Computed values

Formula & Space group & System & Theory & Remark & Result \\
\hline
a-In-Ga-O (cation ratio In:Ga = 3:1) & - & In atom (bonded to 6 O; 3.70 Å from the defect) at an O vacancy holding one H (charge +1; as H on metal; the missing O was bonded to 3 In and 1 Ga; nearest metals In at 2.1 Å, Ga at 2.2 Å, In at 2.2 Å, In at 2.5 Å and In at 3.4 Å) & LAK on r2SCAN geometries & such values missed their lab check, which had only other elements; a learned potential made the glass & C_Q(¹¹⁵In) 163 MHz \\
Mo & Im-3m & O-S pair (interstitial O and S on Mo's site), 108-site supercell & RPBE on rescaled r2SCAN geometries & not checked against measurements; the interaction reaches far, so further shells and periodic images may matter & binding energy Eb in the most energetically favorable arrangement identified (positive values indicate attraction) 1.702 eV \\
the aqueous cleavage of the Si-Si bond of Si(SiH3)F2-SiH3 (a cluster model of silicon) by F⁻ & - & 4 further explicit waters, etchant at 1 mol/L, associative path & LC-ωPBE-D3(BJ)/SMD//B3LYP-D4 & this method missed its lab check; no saddle was found, so a constrained structure stands in for it & ΔG_TS1 relative to the sum of the isolated reactants (Si–F bond making, T = 25 °C) 28.7 kJ mol⁻¹; G(TS2) − G(separated reactants) for the Si–Si bond-breaking step at 25 °C 69.5 kJ mol⁻¹ \\
bare tetragonal SrTiO3(001), TiO2-ended & - & recoil ejection of Sr from the surface, kick along the outward normal to the Sr atom, which has 12 Sr-O bonds to the surface and lies 1.85 Å below the highest atom, 1.21 nm² cell at 0 K & PBEsol on r2SCAN geometries & not checked against measurements & frozen-geometry removal energy E_rem of neutral Sr 10.16 eV \\
Sc in place of one W atom 2.2 Å below the W(110) surface & - & - & r2SCAN+rVV10 on rescaled rev-vdW-DF2 geometries & the same calculation in rev-vdW-DF2 missed its lab check on pure metals & E_sub (Sc replacing W, solid Sc and W as references) 0.29 eV; energy of the impurity at this site relative to the same kind of site 4.4 Å deep (negative means more stable here) 0.10 eV \\
SiO2/Si(001) & - & added C atom (bonded to 1 H at 1.12 Å and 3 Si at 1.92 to 1.95 Å; 4.1 Å into the Si from the interface) at C on Si's site with added H (charge -1; 3.8 Å into the Si from the interface) in a stack & HSE06 hybrid DFT & one small model of the interface & carbon partial atomic charge (IAO scheme, ground state) -0.87 e \\
gaseous [InI3]2 & - & name: indium triiodide dimer & binary-encounter-Bethe (BEB) theory on Hartree-Fock orbitals with an ωB97M-V threshold & this method missed its lab check & maximum total ionisation cross section by electron impact 35.7 Å² \\
clean (100) surface of TiN & - & one impact of a neutral 35 eV Ar atom, incident along the normal, on a line that passes 1.08 Å from N at the top and 1.12 Å from Ti 0.2 Å below the top, slab at 0 K, at the moment of the greatest force on the projectile & r2SCAN+rVV10 on r2SCAN geometries & not checked against measurements; one trajectory, not a mean & P.E. w.r.t. the resting slab and a non-interacting projectile 17.75 eV \\
bimolecular gas-phase exchange Al(C2H5)2(CH3) + Zn(C2H5)2 → Al(C2H5)3 + Zn(C2H5)(CH3) & - & - & PW6B95-D3(BJ) on a saddle from the learned potential OrbMol-v2 & not checked against measurements; DFT didn't confirm this saddle & electronic energy of the singlet transition state relative to the separated reactants -67.2 kJ mol⁻¹ \\
Ga in place of one Ti atom 3.1 Å below the Si/Ti-terminated TiSi(210) surface & - & axes b < c < a, Ga relaxes off the site & rev-vdW-DF2 & - & h_Ga above the clean-surface top atomic plane -2.30 Å; displacement Δr of Ga from its nominal lattice site 0.89 Å; minimum Ga–Si interatomic distance 2.54 Å; minimum Ga–Ti interatomic distance 2.57 Å; partial charge on Ga from Bader analysis -0.06 e; Δr_max (host atoms) 0.75 Å \\
Zr(CH3)Cp2Cl adsorbed on Al-terminated D023-ZrAl3(110) & - & - & rev-vdW-DF2 & this method missed its lab check & E_form using solid Zr and CH4, HCl and H2 gases as references 7.76 eV \\
interstitial H near the interface of Al2SiO5 on GaN(0001) & - & 2.3 Å into the amorphous Al2SiO5 from interface 2, the N face, (000-1), of GaN against Al2SiO5, bonded to 2 O at charge +1, bonded to 1 Al at charge -1 & HSE06 hybrid DFT & one site in one model; one charge is only metastable; the H stays a proton, with its electrons on the stack's own atoms; this method missed its lab check & (+1/0) charge transition level above the VBM of GaN 4.29 eV; (+1/0) charge transition level below the CBM of GaN -1.08 eV; defect level (+1/0) above EV of a-Al2SiO5 5.20 eV; energy from the +1/0 transition level up to the amorphous Al2SiO5 CBM 0.51 eV \\